## Si$_{0.5}$Ge$_{0.5}$(100)(2×1) with one F per dimer atom, etch step F2(g) → F (on a further Ge) + F (on its neighbour Ge and a further Ge), with the surface's Ge-Ge parted (the first reaction of F2 near the Si-Ge back bond of (*Ge)2SiF2; once the site has reacted with 1 F2), at a site where one Ge atom starts bonded to Si at 2.37, Ge at 2.43, Ge at 2.44, Ge at 2.44 Å, 1.22 nm² cell
transition-state theory on RPBE//r2SCAN+rVV10 results
remark: r2SCAN+rVV10 missed its lab check on barriers; another bond may react more easily; one random arrangement of the alloy
lg(r/s⁻¹) per free surface site at 25 °C, starting from the gas at a pressure of 1 Torr: -2.1
lg(r/s⁻¹) per free surface site at 250 °C, starting from the gas at a pressure of 1 Torr: 0.3
lg(r/s⁻¹) per free surface site at 600 °C, starting from the gas at a pressure of 1 Torr: 1.7

## O_i defect in amorphous In-Ga-Zn oxide, cation ratio In:Ga:Zn = 1:2:1, at a site where it rests at charge 0 as a peroxide ion, with O bonded to Zn at 2.08 Å, Ga at 2.17 Å, In at 2.22 Å, and O bonded to Ga at 2.12 Å, In at 2.18 Å
DD-PBE0 results
remark: a learned potential made the glass; not checked against measurements, and a related check on crystals missed; a single hole may be bound too weakly; one site in one model; a lower form of another sort isn't counted
(−/0) CTL below the CBM: 1.10 eV
(2−/−) CTL below the CBM: 2.33 eV
(−/0) CTL above the VBM: 2.53 eV
(2−/−) CTL above the VBM: 1.30 eV

## HNMe2 adsorbed on bare α-MoO3(010), coverage 0.77 per nm², intact
r2SCAN+rVV10 results
remark: the gap nearly closes, so it's sensitive to the cell and method
surface deformation energy: 0.03 eV
E(adsorbate in adsorbed geometry) − E(relaxed free adsorbate): 0.08 eV
interaction energy of the strained adsorbate and surface in the distortion/interaction analysis: -0.56 eV
ΔE$_{c}$,nl on adsorption (nonlocal dispersion term): -0.20 eV

## otherwise hydrogen-terminated Si(110) surface, band of the bend of SiH bonded to three Si (4 modes per cell) at the reacting site before the step SiH3Cl(g) → SiH3* + Cl* (at two bonded surface atoms (bare Si and bare Si)), computational cell 1.3 nm² in area
r2SCAN+rVV10 results
harmonic wave number of the lowest-energy mode in the band: 605 1/cm
ν̃_harm of the band's highest-wavenumber component: 642 1/cm

## amorphous InGaZnO$_{4}$ with a low mass density of 4.75 g cm⁻³, O atom (bonded to 1 In, 1 Ga and 1 Zn at 1.80 to 2.11 Å), quenched structure 2, no defects
r2SCAN meta-GGA results
remark: such values missed their lab check; a learned potential made the glass; the sign means little, as η is near 1
¹⁷O QCC (C_Q): 4.17 MHz
quadrupole asymmetry parameter η: 0.91

## zinc-blende AlP (F$\bar{4}$3m, cubic), Sn incorporated on the Al sublattice, 1E20 defects/cc, defect charge +1, free-carrier scattering off
HSE06 (partly with r2SCAN force constants) + T-matrix and Boltzmann transport results
remark: the same calculation in r2SCAN missed its lab check on dopants that give free carriers; the defect's scattering is probably a little low
phonon thermal conductivity at 200 K: 63.8 W/mK
phonon thermal conductivity at 400 K: 37.0 W/mK
phonon thermal conductivity at 600 K: 26.3 W/mK

## the gas-phase dissociative electron attachment e⁻ + BO(OH) → BO⁻ + OH
r2SCAN-D4//ωB97X-D3(BJ) results
remark: not checked against measurements
thermochemical onset at 0 K: 3.61 eV

## (101) face of alpha-cristobalite SiO$_{2}$ carrying 4.9 hydroxyls per square nanometre as single silanols, O atom (in C6H20HfN3O3Zr; bonded to H, Zr and Hf) of the adsorbed product of the step Zr-O-H* + Hf(NMe2)4 → Zr-O-Hf(NMe2)3* + HNMe2 (earlier: ZrCl4 binds at O-H and loses Cl as HCl, then H2O replaces the grafted group's Cl with OH, releasing HCl (three times)), 0.61 nm⁻² coverage
HSE06 ΔSCF on r2SCAN+rVV10 geometries results
remark: not checked against measurements; the product may have lower forms
O 1s binding energy shift relative to O bonded to 2 H in gas-phase H$_{2}$O: -2.21 eV

## vapor-phase elimination of atomic H from GeH$_{2}$I to give GeHI
ωB97M-V//ωB97X-D3(BJ) results
remark: not checked against measurements
bond dissociation energy at 0 K: 1.90 eV

## interstitial Cu atom in normal-density a-SiO$_{2}$ generated by bond switching, charge state q = -1, lowest-energy site per supercell, averaged over supercells
r2SCAN meta-GGA results
remark: the glass is a bond-switching model
net atomic charge of Cu from Bader analysis: 0.07 e
M$_{tot}$: 0 μ_B

## wurtzite GaN (P63mc), Mg on Ga's site next to a vacancy of N, charge +2, atom: N with 3 Ga at 1.90 to 1.94 Å and 1 Mg at 1.97 Å, 2.0 Å from the defect
PBEsol ΔSCF on r2SCAN geometries results
remark: such values missed their lab check
ΔBE(N 1s) vs. defect-free bulk: 0.13 eV

## the reaction Ta(CH3OH)(CH3O)N* → Ta(CH3O)N* + CH3OH* on N-terminated ε-TaN(10-11)
RPBE//rev-vdW-DF2 results
remark: the barrier may be far too high, as the path may not begin at the reactant's lowest pose
transition-state energy relative to the adsorbed reactant: 0.40 eV

## monoclinic (P21/c) Hf0.5Zr0.5O2 with Al on 12.5% of the cation sites, Ce on 6.25% of the cation sites and compensating vacancies on 3.12% of the O sites, stress-free, one quasi-random Hf13Zr13Al4Ce2O62 cell
r2SCAN meta-GGA results
remark: not checked against measurements
mean optical dielectric constant: 4.65

## gaseous SnCl2(NHtBu), name: (tert-butylamido)dichlorotin
ωB97M-V//ωB97X-D3(BJ) results
remark: not checked against measurements
first adiabatic ionization energy: 7.66 eV

## t-ZrO$_{2}$:Gd (P42/nmc) with 6.25% Gd on the cation sublattice and 1.56% charge-compensating V_O on the O sublattice, epitaxially strained to the (001) plane of the polar phase at +2% biaxial strain, in its own lowest-energy orientation, single Zr$_{30}$Gd$_{2}$O$_{63}$ SQS
DFT-LDA results
remark: not checked against measurements; the tetragonal cell is distorted, and is tetragonal only on average
mean optical dielectric constant: 5.30

## amorphous In-Ga-Zn oxide (In:Ga:Zn = 10:1:1), O atom (neighbours Ga at 1.87 Å (which has 4 O), In at 2.09 Å (5 O), In at 2.10 Å (4 O); 2.35 Å from the defect) at an O vacancy (charge 0; the missing O was bonded to 3 In; nearest metals In at 1.7 Å, In at 2.1 Å, In at 2.1 Å, In at 3.1 Å and In at 3.6 Å), 1 eV broadening, energy scale calibrated to ZnO's measured peak
r2SCAN with a full core hole results
remark: not checked against measurements; a learned potential made the glass
peak absorption cross section at the oxygen K edge (1st peak out of 3): 0.98 Mb
O K-edge XAS peak cross-section (peak 2 of 3): 0.96 Mb
photoabsorption cross-section σ at the 3rd of 3 O K-edge peaks: 0.53 Mb